Simulation summary

Ga₂ScBN₄ (P3m1), in the Ga₂AlBN₄ lattice by rev-vdW-DF2 => hole mass (harmonic mean over directions) 0.644 m_e
Sr4MgCr3O10 (I-4m2) by GGA-PBEsol => volume 12.6 Å³/atom
ordered Zr₀.₂₅Ti₀.₇₅O₂ (C222) by GFN1-xTB (tight binding) => volume 10.8 Å³/atom
BaSrTi2O6 (P4/mmm), -3% uniaxial strain along [001] by GGA-PBEsol => volume 12.1 Å³/atom